DFT results

| Crystal | Space group | Case | Method | Remark | Result |
|---|---|---|---|---|---|
| BAl$_{3}$Sb$_{4}$ | Pmm2 | - | optB88-vdW | - | density of states within about 0.2 eV of the Fermi level 0.294 states/eV per atom |
| PtCoAl2 | Fm-3m | - | LDA | - | density of states within about 0.2 eV of the Fermi level 0.626 states/eV per atom; mean Fermi velocity 4.118 10⁵ m/s; spin polarisation near the Fermi level -27.66 %; elastic constant C11 200.0 GPa; elastic constant C12 206.5 GPa; elastic constant C44 114.1 GPa |
| TiAl3 | I4/mmm | on the lattice of CuAl3 | PBE+SOC | - | density of states within about 0.2 eV of the Fermi level 0.648 states/eV per atom; mean Fermi velocity 3.354 10⁵ m/s |
| ordered NiSi$_{0.25}$Ge$_{0.75}$ | Pm | ε$_{biax}$ = +1.6% in the (010) plane | optB88-vdW | - | density of states within about 0.2 eV of the Fermi level 0.344 states/eV per atom |
| Cd$_{2}$Ge$_{2}$S$_{3}$Te | Pmmm | - | r²SCAN | - | density of states within about 0.2 eV of the Fermi level 0.099 states/eV per atom |
| Nb$_{2}$GaC MAX phase | P6$_{3}$/mmc | - | r²SCAN | - | density of states within about 0.2 eV of the Fermi level 0.417 states/eV per atom; shear modulus (Hill average) 114.0 GPa; Young's modulus (Hill average) 284.8 GPa; elastic constant C11 324.1 GPa; elastic constant C12 94.79 GPa; elastic constant C13 143.3 GPa |
| BaMgPCl | P4/nmm | lattice parameters set to BaMgAsCl values | PBE | - | density of states within about 0.2 eV of the Fermi level 0.086 states/eV per atom |
| Nb3Sb | Pm-3n | -1% biaxial strain in the (111) plane | optB88-vdW | - | density of states within about 0.2 eV of the Fermi level 0.622 states/eV per atom |
| Pt$_{2}$NiCu$_{3}$ | P-3m1 | - | r²SCAN | - | density of states within about 0.2 eV of the Fermi level 0.604 states/eV per atom; spin polarisation near the Fermi level -44.38 %; largest spin moment on one atom 1.006 μB |
| CoAg | P-6m2 | - | PBEsol | - | density of states within about 0.2 eV of the Fermi level 1.153 states/eV per atom; mean Fermi velocity 2.936 10⁵ m/s; spin polarisation near the Fermi level -73.58 %; largest spin moment on one atom 1.759 μB |
| FeSi$_{2}$ | P4/mmm | - | PBEsol | - | density of states within about 0.2 eV of the Fermi level 0.379 states/eV per atom; mean Fermi velocity 2.325 10⁵ m/s |
| PdPtTe$_{2}$ | Pmmm | uniaxial ε_[001] = +3%, ε$_{⊥}$ = 0 | PBEsol | - | density of states within about 0.2 eV of the Fermi level 0.243 states/eV per atom; mean Fermi velocity 4.365 10⁵ m/s; energy relative to the unstrained cell 11.75 meV/atom; uniaxial stress, positive in tension 4.849 GPa |
| Ni$_{2}$CuSn | Amm2 | - | r²SCAN | - | density of states within about 0.2 eV of the Fermi level 0.578 states/eV per atom |
| Sn$_{2}$PbSi | R3m | - | LAK | - | density of states within about 0.2 eV of the Fermi level 0.102 states/eV per atom |
| VMoSe$_{2}$ | P-3m1 | - | r²SCAN | doubtful | density of states within about 0.2 eV of the Fermi level 0.836 states/eV per atom; mean Fermi velocity 3.958 10⁵ m/s |
| AgAl | P-6m2 | - | revPBE+D3(BJ)+SOC | - | density of states within about 0.2 eV of the Fermi level 0.230 states/eV per atom; mean Fermi velocity 9.863 10⁵ m/s |